Simulation summary

HSEsol gives the (010) surface of monoclinic wolframite-type CuWO4 (P2/c) (5.5 Å film) (remark: not the ground state) a theoretical band gap of 2.6 eV. Experiment gives bulk CuWO4 (P-1) a band gap of 2.3 eV.
HISS gives VZnPt7 (Imm2) a theoretical band gap of 0.0 eV.
LDA gives the Li2ZnSi (0001) surface (P63/mmc) (4.1 Å thick) (remark: doubtful: the gap is so narrow that the bands may be crossed or inverted) a theoretical band gap of 0.1 eV.
r²SCAN+rVV10 gives Zr2Ti3Ni2 (C2/m) a V/N of 17 Å³ per atom.
LDA predicts that a neutral O vacancy (site 1 of 8) in Mg2CdZnO4 (Pm) (64-atom cell, from the pure elements) (remark: doubtful: it includes the strain energy of another functional's geometry) has a formation energy E_f of 3.5 eV.
WC predicts that the Ca4Ag2ZnGa (11-20) surface (R-3m) (10.3 Å thick) has a DOS within ~0.2 eV of E_F of 0.701 states/eV per atom.
vdW-DF-cx predicts that a two-dimensional crystal of WMo2Se3Te3 (Cm) (1L nanosheet) has an effective mass of electrons of 0.52 m_0.
PET-OMat-S (machine-learned potential) predicts that Ti_Mn in L21 MnCo2Al (sublattice concentration 1/8) has a substitutional energy of -1.1 eV.